First-principles data

Q: What does DFT-HSE06 give for Sc2Pt9Ga (space group P4/mmm)?
A: The calculated band gap is 0.00 eV.

Q: What does DD-PBE0 give for C$_{34}$H$_{22}$S$_4$ (space group C2/m) (under 1 GPa pressure) (remark: doubtful: the k-mesh, or the interpolation on it, may be too coarse)?
A: The calculated band gap is 1.50 eV.

Q: What does DFT-HSE06 give for CF-type monocalcium aluminate (under 12 GPa pressure)?
A: The calculated band gap is 6.81 eV.

Task: estimate the DFT-HSE06 result for ordered Sn$_{0.5}$Ge$_{0.5}$Pb$_2$ (space group P$\bar{3}$m1) (under 2 GPa pressure).
Answer: calculated band gap 0.00 eV